Within r2SCAN, cubic TaAgCu4 (F-43m) (remark: without LO-TO splitting) is found to have a highest zone-center phonon of 366 cm⁻¹. Within PBEsol, In5ScN6 (P31m) (remark: doubtful) is found to have a static dielectric constant of 13.3. Within LAK, orthorhombic scandium sesquiselenide (Sc2Se3) (Immm) (uniaxial strain ε = +0.5% along [010]) is found to have a calculated smallest direct gap of 1.812 eV. When unstrained Sc2Se3 (Fddd) is measured, the band gap is 2.13 eV. Within optB88-vdW, tetragonal ordered Hg0.75Zn0.25Te (I-42m) is found to have a volume of 34.6 Å³ per atom. TaMoCo4 (F-43m) was studied in PBEsol, where its density of states within about 0.2 eV of the Fermi level equals 1.707 states/eV per atom, its shear modulus (Hill average) equals 126.5 GPa, its Young's modulus (Hill average) equals 330.9 GPa, its elastic constant C11 equals 435.2 GPa, its elastic constant C12 equals 212.8 GPa and its elastic constant C44 equals 137.9 GPa. monoclinic Ca2Al3GaTe8 (Pm) was studied in r2SCAN, where its volume equals 32.1 Å³ per atom. cubic La3YP4 (Pm-3m) was studied in PET-OMAD-S (machine-learned potential), where its transverse speed of sound in a polycrystal equals 2.419 km/s and its elastic Debye temperature equals 273.8 K. tetragonal MoMnFeAl (P4mm) ((100) biaxial strain, ε = +1.2%) was studied in HSEsol, where its volume equals 12.3 Å³ per atom.